Computed values

compound  symmetry  case  functional  remark  result
tetragonal MgHg₄Se₄Te  I4̄m2  +3.6% equibiaxial strain in (001)  HSE  -  theoretical smallest direct gap 0.254 eV
orthorhombic SnGe₄  Imma  under biaxial strain of +2.4% in the (100) plane, other dimensions fixed  r²SCAN  -  lowest optical phonon at the zone centre (negative if imaginary) 51.01 cm⁻¹
tetragonal Mo₂RhNi  I4/mmm  -  r²SCAN  doubtful: the average over energy may be far from the value at the Fermi level itself, and can even change the other way  density of states within about 0.2 eV of the Fermi level 0.909 states/eV per atom; mean Fermi velocity 3.797 10⁵ m/s
tetragonal Mn₂FeCoAl₈  I4/mmm  -  MACE-MPA-0 (machine-learned potential)  -  transverse speed of sound in a polycrystal 4.303 km/s; elastic Debye temperature 609.3 K